Computed values

Task: estimate the r2SCAN+rVV10 with HSE06 band edges result for an AuZn(111) (Pm-3m)/Ga2O3(0001) (R-3c) Schottky contact (remark: this method failed a lab check: a barrier's change between two metals on one substrate).
Answer: n-type barrier height 1.13 eV and p-type barrier height 3.51 eV

Task: estimate the r2SCAN with HSE06 band edges result for the VIr/diamond(110) metal-semiconductor junction (remark: this method failed its lab check).
Answer: n-type barrier height 4.21 eV and p-type barrier height 1.09 eV

Q: What does r2SCAN with hybrid band edges give for the interface between amorphous Al0.7Be0.3O1.35 and 4H-SiC (remark: a learned potential made the glass; this method failed a lab check: barrier for electrons)?
A: The conduction-band offset ΔEc (barrier for electrons) is 1.214 eV.

Task: estimate the r2SCAN with HSE06 band edges result for the Mo3Os/Cd2SeTe(110) metal-semiconductor junction (remark: this method failed its lab check).
Answer: n-type barrier height -0.30 eV and p-type barrier height 1.39 eV

Q: What does r2SCAN with HSE06 band edges give for the Er/GaSb(110) metal-semiconductor junction (remark: this method failed a lab check: a barrier's change between two contacts on one III–V crystal; this method failed a lab check: a barrier's change between two nitrides or other such compounds on Si or Ge; 4f levels left out)?
A: The n-type barrier height is 0.31 eV and the p-type barrier height is 0.23 eV.

Q: What does r2SCAN with HSE06 band edges give for the ScSi/Si(100) metal-semiconductor junction, with segregated B (remark: this method failed its lab check)?
A: The n-type barrier height is 0.43 eV and the p-type barrier height is 0.69 eV.

Task: estimate the r2SCAN with HSE06 band edges result for the LaPb3/c-BN(001) metal-semiconductor junction (remark: this method failed its lab check).
Answer: n-type barrier height 4.28 eV and p-type barrier height 1.50 eV

Task: estimate the r2SCAN+rVV10 with HSE06 band edges result for a LaPd3(111) (Pm-3m)/Si3N4(10-10) (P63/m) Schottky contact (remark: this method failed a lab check: a barrier's change between two metals on one substrate).
Answer: n-type barrier height 3.56 eV and p-type barrier height 2.23 eV

Q: What does r2SCAN+rVV10 with HSE06 band edges give for Fm-3m Pt(110) on Pnma Sb2S3(100) (remark: this method failed a lab check: a barrier's change between two metals on one substrate)?
A: The n-type barrier height is 1.07 eV and the p-type barrier height is 0.72 eV.
Experimentally, Pt on Sb2S3 has a Schottky barrier for electrons of 0.59 eV (n-type, chemically deposited polycrystalline film, measured at 1 MHz).

Task: estimate the r2SCAN+rVV10 with HSE06 band edges result for a SrNbO3(010) (Pnma)/Si(100) (Fd-3m) Schottky contact (remark: this method failed a lab check: a barrier's change between two metals on one substrate).
Answer: n-type barrier height 0.65 eV and p-type barrier height 0.47 eV

Task: estimate the hybrid DFT (HSE06) result for the interface of NiSi2(001) on Si(001) (remark: an idealized interface; the same calculation in r2SCAN failed its lab check).
Answer: Schottky barrier height for electrons 0.33 eV and SBH for holes 0.82 eV

Task: estimate the r2SCAN+rVV10 with HSE06 band edges result for a V3Sb(110) (Pm-3n)/SiGe(110) (F-43m) Schottky contact (remark: this method failed a lab check: a barrier's change between two metals on one substrate).
Answer: n-type barrier height 0.84 eV and p-type barrier height 0.17 eV

Q: What does r2SCAN with HSE06 band edges give for the TiAl2/AlN(0001) metal-semiconductor junction (remark: this method failed its lab check)?
A: The n-type barrier height is 2.74 eV and the p-type barrier height is 2.87 eV.

Q: What does r2SCAN with hybrid band edges give for amorphous Al0.5La0.5O0.91N0.39 on GaN (remark: a learned potential made the glass; this method failed a lab check: barrier for electrons)?
A: The conduction-band offset ΔEc (barrier for electrons) is 1.502 eV.

Task: estimate the r2SCAN+rVV10 with HSE06 band edges result for TiN(001) on YF3(001) (β-YF3 structure).
Answer: n-type barrier height 2.94 eV

Q: What does r2SCAN with HSE06 band edges give for the RhO2/6H-SiC(000-1) metal-semiconductor junction (remark: this method failed its lab check)?
A: The n-type barrier height is 1.71 eV and the p-type barrier height is 1.20 eV.

Task: estimate the r2SCAN with hybrid band edges result for amorphous Sc0.6Ti0.4O1.7 on monolayer MoS2 (remark: a learned potential made the glass; this method failed its lab check).
Answer: conduction-band offset ΔEc (barrier for electrons) 1.557 eV and valence-band offset ΔEv (barrier for holes) 1.588 eV

Task: estimate the r2SCAN with hybrid band edges result for the interface between amorphous Ba0.7La0.3O1.15 and GaN (remark: a learned potential made the glass; this method failed a lab check: barrier for electrons).
Answer: conduction-band offset ΔEc (barrier for electrons) 1.228 eV

Task: estimate the r2SCAN+rVV10 with HSE06 band edges result for a NiAs(10-10) (P63/mmc)/InNbO4(010) (P2/c) Schottky contact (remark: this method failed a lab check: a barrier's change between two metals on one substrate).
Answer: n-type barrier height 1.76 eV and p-type barrier height 3.11 eV

Q: What does r2SCAN+rVV10 with HSE06 band edges give for a Pt(111) (Fm-3m)/AlInN2(010) (Pmc21) [wurtzite (10-10)] Schottky contact (remark: this method failed a lab check: a barrier's change between two metals on one substrate)?
A: The n-type barrier height is 1.08 eV and the p-type barrier height is 1.43 eV.

Task: estimate the r2SCAN with HSE06 band edges result for ScRh3 on ZnSe(110) (remark: this method failed its lab check).
Answer: n-type barrier height 0.69 eV and p-type barrier height 1.60 eV

Q: What does r2SCAN+rVV10 with HSE06 band edges give for a Hf5Si3(10-10) (P63/mcm)/RbSmO2(10-14) (R-3m) Schottky contact (remark: this method failed a lab check: a barrier's change between two metals on one substrate; 4f levels left out)?
A: The n-type barrier height is 0.83 eV and the p-type barrier height is 4.05 eV.

Task: estimate the DFT (r2SCAN) result for substitutional In on the Si site at the TiSi(001)/Si(111) interface (1.95×10¹⁴ cm⁻²) (remark: a nearly equal site gives another shift; an idealized interface; this method failed its lab check).
Answer: Schottky barrier height for electrons 0.53 eV and SBH for holes 0.24 eV

Task: estimate the r2SCAN+rVV10 with HSE06 band edges result for a MoSi2(110) (I4/mmm)/BaO2(001) (I4/mmm) Schottky contact (remark: this method failed a lab check: a barrier's change between two metals on one substrate).
Answer: n-type barrier height 1.31 eV and p-type barrier height 2.55 eV